Calculations on cyclo[CCCHCHCH] adsorbed on Al-terminated Al3Ta(110) with rev-vdW-DF2 yield a net Bader charge on the adsorbate of -2.44 e, a work function change on adsorption (one adsorbate per 1.4 nm²) of -0.14 eV and a highest harmonic wavenumber of the adsorbate of 3108 cm-1. With r2SCAN+rVV10, we obtain for (2,4-dimethylpentadienyl)(ethylcyclopentadienyl)ruthenium adsorbed on hydroxylated anatase TiO2(001), with 4.7 terminal OH per nm² (coverage 0.78 per nm², intact) (remark: the real surface's reconstruction is left out) a net Bader charge on the adsorbate of 0.13 e and a vacuum level shift on adsorption of -0.83 eV. With r2SCAN+rVV10, we obtain for EtCOOH adsorbed on bare cubic TaN(100), distorted (coverage 0.65 per nm², intact) (remark: the thin slab distorts; the surface is metastable, as it has a lower form; at best metastable, as a reacted form is lower in r2SCAN+rVV10) a net Bader charge on the adsorbate of -0.38 e and a work function change on adsorption of -0.27 eV. With rev-vdW-DF2, we obtain for Mo(CO)₅* on Si-terminated Mo₃Si(110) (remark: a bond is so stretched that an adsorbate may be little more than its pieces) a net Bader charge on the adsorbate of -1.41 e, a work function change on adsorption (one adsorbate per 2.03 nm²) of 0.48 eV and a highest harmonic wavenumber of the adsorbate of 1999 cm-1.